| Compound | System | Method | Remark | kB T² d ln k/dT for the reaction from the adsorbed state at 250 °C [eV] | log10 of the pre-exponential factor for the reaction from the adsorbed state in s⁻¹ at 250 °C | log10 of the surface reaction rate constant relative to the adsorbed state, k in s⁻¹, T = 250 °C | log10 of the reverse rate constant in s⁻¹ at 250 °C | log10 of the gross forward rate per site in s⁻¹ at 250 °C, not corrected for the reverse reaction |
|---|---|---|---|---|---|---|---|---|
| Si-CH3-terminated amorphous SiO2 (4.1 groups per nm²) | reaction C-H* + RuO4 → C-(RuO4·H)*, A = 1.45 nm², P = 10 Pa | transition-state theory on r2SCAN+rVV10 | this method missed its lab check on sticking probabilities; a lower, reacted state exists; may include the release of crowding strain; one patch of a glass that a learned potential made; the slab may have a lower form | 1.27 | 11.6 | -0.7 | -4.4 | -7.5 |